| Crystal | Theory | Result |
|---|---|---|
| PtGe (001) grown on hexagonal Si₃N₄ (101̄0) | r2SCAN+rVV10 | shortest distance across 1.90 Å; interface dipole -1.01 eV |
| FeCo (110) grown on Mg₂GeO₄ (110) | r2SCAN+rVV10 | shortest distance across 1.79 Å; interface dipole -0.748 eV |
| Al (110) grown on LaOS (111) | r2SCAN+rVV10 | shortest distance across 1.81 Å; interface dipole 1.98 eV |
| MoP₂ (010) grown on CaS (100) | r2SCAN+rVV10 | shortest distance across 2.20 Å; interface dipole 1.27 eV |
| V₃B₄ (001) grown on BaZrO₃ (100) | r2SCAN+rVV10 | shortest distance across 1.97 Å; interface dipole 0.641 eV |
| SrV₂O₆ (100) grown on cubic C (110) | r2SCAN+rVV10 | shortest distance across 1.38 Å |
| TiN (100) grown on SrCO₃ (001) | r2SCAN+rVV10 | shortest distance across 2.23 Å; interface dipole 2.43 eV |
| V₂GaC (0001) grown on cubic ZnS (111)A | r2SCAN+rVV10 | shortest distance across 2.26 Å |
| Ti₅Si₄ (001) grown on Sr₃SiO₅ (101) | r2SCAN+rVV10 | shortest distance across 1.82 Å; interface dipole 1.42 eV |
| P-6m2 WN(10-10) on Fm-3m CaS(100), fit 2 | r2SCAN+rVV10 | shortest distance across 2.99 Å; interface dipole 0.129 eV |
| Fm-3m Ni(110) on R-3c GaF3(10-14) | r2SCAN+rVV10 | shortest distance across 1.89 Å; interface dipole -3.63 eV |
| V₂AlC (101̄0) grown on tetragonal GeO₂ (110), lattice match 2 | r2SCAN+rVV10 | shortest distance across 1.89 Å; interface dipole -1.25 eV |
| NiSb₂ (101) grown on AlSb (110) | r2SCAN+rVV10 | shortest distance across 2.40 Å; interface dipole 0.181 eV |
| Sb₂Te (0001) grown on InF₃ (011̄2) | r2SCAN+rVV10 | shortest distance across 2.69 Å; interface dipole -0.518 eV |
| Fm-3m ZrC(100) on F-43m ZnS(110), fit 2 | r2SCAN+rVV10 | shortest distance across 1.84 Å; interface dipole -0.866 eV |
| Ta₂AlC (0001) grown on Ge (110), lattice match 2 | r2SCAN+rVV10 | shortest distance across 2.56 Å; interface dipole 0.741 eV |
| NbIr (101) grown on MgO (100) | r2SCAN+rVV10 | shortest distance across 2.20 Å; interface dipole 2.08 eV |
| Fm-3m Co2FeAl(100) on I41/a SrWO4(001) | r2SCAN+rVV10 | shortest distance across 2.04 Å; interface dipole 0.862 eV |
| TaC (100) grown on ZnSb₂O₆ (100) | r2SCAN+rVV10 | shortest distance across 2.00 Å; interface dipole -2.50 eV |
| ZnTe (110) grown on SiO₂ (100) (P4₁2₁2) | r2SCAN+rVV10 | shortest distance across 1.83 Å |
| P21/m MoTe2(001) on Fm-3m CaSe(100) | r2SCAN+rVV10 | shortest distance across 3.66 Å; interface dipole 0.131 eV |
| Mg₂Ge (110) grown on SiC₂N₄ (110), lattice match 2 | r2SCAN+rVV10 | shortest distance across 2.11 Å; interface dipole 0.0535 eV |
| Ta₃Al₂C (110) grown on BeS (110) | r2SCAN+rVV10 | shortest distance across 2.23 Å; interface dipole -0.507 eV |
| Ti₅Te₄ (110) grown on Zn₂SnO₄ (010) [spinel (110)] | r2SCAN+rVV10 | shortest distance across 1.70 Å; interface dipole -0.445 eV |